Ta2Mo (I4/mmm) by Meep, on r²SCAN → contrast for dense lines and spaces on the mask 89.9 %, best focus (BF) difference between two pitches on the photomask 11.4 nm